First-principles data

| Formula | Symmetry | System | Method | Remark | Result |
|---|---|---|---|---|---|
| wurtzite GaN | - | vacant N site next to As on the N site, total magnetic moment 0 μB for q = +3 and 1 μB for q = +2, metastable configuration at q = +2 | HSE06 + one-dimensional multiphonon theory | one charge is never the lowest (negative U); from an extrapolated curve; other routes probably dominate; such values missed their lab check badly, and real capture can be far faster | σn(T = 300 K) for direct multiphonon capture of an electron at a defect of charge +3 1.1e-21 cm²; σn(T = 150 K) for direct multiphonon capture of an electron at a defect of charge +3 2.1e-23 cm²; σn(T = 450 K) for direct multiphonon capture of an electron at a defect of charge +3 3.2e-20 cm²; Cn (300 K, direct multiphonon capture, defect charge q = +3 before capture) 2.9e-14 cm³/s; activation energy of the electron capture cross-section near 300 K, charge state +3 0.19 eV |
| hydroxylated monoclinic HfO2(-111), with 2.3 terminal OH and 2.3 bridging OH per nm² | - | reaction O-H* + AlBr3 → O-AlBr2* + HBr (first ligand exchange), 1.31 nm² cell | r2SCAN+rVV10 | other bonds change too; the saddle covers only part of the step; the saddle may be that of another motion; charges from the smooth valence density | atoms-in-molecules (Bader) charge on the reacting hydrogen in the activated complex 0.66 e; atoms-in-molecules (Bader) charge on the reacting aluminum in the activated complex 2.35 e; atoms-in-molecules (Bader) charge on the reacting bromine in the activated complex -0.76 e |
| O2 interstitial in amorphous Ga-Zn oxide with a cation ratio of Ga:Zn = 5:1 | - | void-adjacent site where it sits as triplet O2 in charge state 0, neither O bonded to a metal, EF at the CBM, relative to O2 gas | DD-PBE0 | a learned potential made the glass; not checked against measurements, and a related check on crystals missed; without dispersion; one site in one model | formation energy at charge 0 0.94 eV; formation energy at charge -1 -1.12 eV; formation energy at charge -2 -2.51 eV |
| MoSi2 | #139 | Rh solute, Δμi ≤ 0 and vacancy E_f ≥ 0 as the only bounds on the rich limits, no limits from other compounds | optB86b-vdW on r2SCAN geometries | the same calculation in r2SCAN missed its lab check; may not be converged with the cell's size; this route is in doubt | Mo-rich equilibrium activation enthalpy of diffusion via V_Mo, with its most stable site as the zero of energy 9.12 eV; Q (V_Si mechanism, equilibrium, Mo-rich, from the most stable site) 2.64 eV; Q (V_Mo mechanism, equilibrium, Si-rich, from the most stable site) 7.74 eV; Si-rich equilibrium activation enthalpy of diffusion via V_Si, with its most stable site as the zero of energy 5.40 eV |
| amorphous In-Ga-Zn oxide (In:Ga:Zn = 1:4:1) | - | O atom (neighbours Ga at 1.83 Å (which has 4 O), Ga at 1.85 Å (4 O), In at 2.24 Å (5 O); 2.34 Å from the defect) at an O vacancy (charge +2; the missing O was bonded to 2 Ga and 1 Zn; nearest metals Ga at 2.1 Å, Ga at 2.4 Å, Ga at 2.8 Å, Ga at 3.0 Å and Zn at 3.2 Å), 1 eV broadening, energy scale calibrated to ZnO's measured peak | r2SCAN with a full core hole | such values missed their lab check; a learned potential made the glass | X-ray absorption onset E_onset at the O K edge (0.25 Mb criterion) 532.40 eV; absorption-weighted mean photon energy ⟨E⟩ at the O K edge from 528 to 548 eV 538.33 eV; O K-edge XAS peak position (1st of 2 peaks) 533.6 eV; absorption peak position E_peak at the O K edge (peak 2 of 2) 537.8 eV |
| 1T-HfS2 | P-3m1 | interstitial Pt | G0W0@r2SCAN + r2SCAN+rVV10 relaxation energies | a lower state may be missing; not converged with the cell's size; spin-orbit coupling matters here, and is left out; less sure for a partly filled d or f shell; not checked against measurements | (3+/2+) thermodynamic transition level above the valence band edge 0.53 eV |
| individual Ag adatom on Al(111) at +3% (tensile) in-plane biaxial strain | - | - | transition-state theory on RPBE with r2SCAN+rVV10's prefactor | not checked against measurements; only a scale, as the barrier is under 3 kT | Γ_hop per path in the easiest direction at 25 °C 9.2e+10 s⁻¹; Γ_hop per path in the easiest direction at 100 °C 1.6e+11 s⁻¹; Γ_hop per path in the easiest direction at 250 °C 3.1e+11 s⁻¹; Γ_hop per path in the easiest direction at 400 °C 4.4e+11 s⁻¹ |
| NH2/H-terminated Si(100)-(2×1) (one of each per dimer, all NH2 on the same side of the dimer row) | - | band of the Si-H stretch of SiH bonded to three Si (one mode per cell) at the reacting site after the step N-H* + Hf(NEtMe)4 → N-Hf(NEtMe)3* + HNEtMe, simulation cell of 1.2 nm² | rev-vdW-DF2 | the product may have lower forms | harmonic frequency ω 2102 cm^-1 |
| 6-cation-layer free-standing (001) slab of α-PbO2-structured SnO2 (Pbcn) | - | indices based on a 4.7 × 5.7 × 5.2 Å unit cell, 2×1 supercell, coverage of 3 HF per 54 Å² on each side | r2SCAN+rVV10 | not checked against measurements | mean bond distance from surface OH to its 2 neighbouring cations 2.09 Å; mean Bader charge of surface μ_2-OH -0.59 e |
| a free-standing (10-11) film of 6 cation layers cut from hexagonal (P-3m1) La2O3 | - | indexed on a 3.9 × 3.9 × 6.1 Å cell, 2×1 cell, with 3 HF taken up on each face per 55 Å² cell | r2SCAN+rVV10 | the same calculation in HSE06 missed its lab check; sensitive to the arrangement of H; the k-mesh can miss a band edge | ionization energy from the bulk VBM averaged over both surfaces 6.25 eV |
| HfN | #225 | Ge solute, Δμi ≤ 0 and vacancy E_f ≥ 0 as the only bounds on the rich limits, no limits from other compounds | optB86b-vdW on r2SCAN geometries | not checked against measurements | equilibrium activation energy for diffusion by the interstitial mechanism, relative to its most stable site (Hf-rich limit) 8.92 eV; equilibrium activation energy for diffusion by the interstitial mechanism, relative to its most stable site (N-rich limit) 8.70 eV |
| dissociation of adsorbed SiH2OC(CH3)(CHC(CH3)(O)) into adsorbed SiHOC(CH3)(CHC(CH3)(O)) and an adsorbed H atom on the (111) surface of Pt | - | - | rev-vdW-DF2 | the saddle is mainly another motion than the bond's breaking | breaking Si-H bond distance at the TS 1.53 Å; transition-state imaginary-mode wavenumber with immobile slab atoms, sign dropped 155 cm^-1; net QTAIM charge on the adsorbate in the transition state 0.55 e; ZPE correction to the forward barrier -0.05 eV |